Computed values

According to r2SCAN meta-GGA, the (010) surface plane of Al3AsS3 in Cmc2_1 has an ionization potential of 6.62 eV. According to r2SCAN meta-GGA, the (11-22) surface of MgO in P-6m2 has an ionization potential of 5.57 eV. In the lab, MgO (Fm-3m) shows an ionisation energy of 9.1 eV (UPS). According to r2SCAN meta-GGA, the (010) surface of Ba2PbMoO6 in Cmc21 has an ionization potential of 4.98 eV. At the r2SCAN meta-GGA level, the (01-12) surface plane of YAgO2 in R-3m shows an ionization potential of 5.19 eV. According to r2SCAN meta-GGA, the (001) surface plane of Hg5Ga2Se8 in I-4m2 has an ionization potential of 5.59 eV. At the r2SCAN+rVV10 level, the (001) surface plane of HgAsO3I in P-1 shows an ionization potential of 6.85 eV. According to r2SCAN meta-GGA, the (100) surface plane of Ba4Be4Ge19 in I-43m has an ionization potential of 3.78 eV. At the r2SCAN+rVV10 level, the (0001) surface plane of PaS2 in P-3m1 shows an ionization potential of 4.82 eV. According to r2SCAN meta-GGA, the (010) surface plane of La23TcO25(O2)11F in Pm has an ionization potential of 3.40 eV. At the r2SCAN meta-GGA level, the (10-10) surface of SrO in P63/mmc shows an ionization potential of 3.64 eV. According to r2SCAN+rVV10, the (130) surface plane of KSc3O5 in Cmcm has an ionization potential of 4.86 eV. At the r2SCAN meta-GGA level, the (001) surface of MgV2O6 in C2/m shows an ionization potential of 7.44 eV. At the r2SCAN meta-GGA level, the (120) surface of ZnBe4Te5 in I-4 shows an ionization potential of 5.50 eV. At the r2SCAN+rVV10 level, the (100) surface plane of thoreaulite (SnTa2O6) shows an ionization potential of 5.40 eV. At the r2SCAN+rVV10 level, the (010) surface plane of RbScAl4CTeSe5 in Cm shows an ionization potential of 5.73 eV. According to r2SCAN meta-GGA, the (100) surface plane of SrLaAlTiO6 in P4bm has an ionization potential of 6.30 eV.